DFT results

InAl2P3 (Pmm2), neutral P vacancy (site 3 of 4), 24-atom cell, from the pure elements
functional: r2SCAN
ΔEf: 3.97 eV